r²SCAN+rVV10 run on SnGeS₃ (P2₁/c) finished: max. phonon frequency = 441 cm^-1, highest long-wavelength LO phonon frequency ωLO = 438 cm^-1, average phonon frequency ⟨ω⟩ = 199 cm^-1, Debye characteristic temperature from the first moment of the phonon spectrum = 382 K, largest gap in the phonon spectrum = 65 cm^-1, zero-point energy = 37.0 meV atom⁻¹
HSE06 + spin-orbit coupling run on HgCdS2 (P3m1) finished: S_undoped(900 K) with DOS scattering = -630 μV/K
r²SCAN+rVV10 run on K₆MnS₄ (P6₃mc) finished: rms displacement of K along c at 298 K = 0.157 Å, rms displacement of K perpendicular to c at 298 K = 0.146 Å, rms displacement of Mn along c at 298 K = 0.121 Å, rms displacement of Mn perpendicular to c at 298 K = 0.111 Å, rms displacement of S along c at 298 K = 0.132 Å, rms displacement of S perpendicular to c at 298 K = 0.125 Å
r2SCAN run on ZnS (zinc sulphide) (P3m1) finished: isochoric specific heat capacity (298 K) = 0.462 kJ/(kg K)